Calculations on the reaction Si-O + HF → Si-F + H-O of one molecule with one Si-O bond in organosilicate glass (SiCOH) with CH3/Si = 2/3 (Si27C18O45H54 model) (at one 1.63 Å bond picked as typical, with the attacked Si bonded to 3 O and 1 C, and the leaving O to 2 Si at an angle of 148° to the bond, in the product) with r²SCAN+rVV10 (remark: the glass is a bond-switching model) yield a Si–O distance (attacked atom to leaving atom) of 3.05 Å, a distance from the molecule-derived F to the attacked Si site of 1.60 Å, an internuclear distance r from the transferred H to the F of the attacking molecule of 3.40 Å and a r(leaving O···transferred H) of 0.97 Å.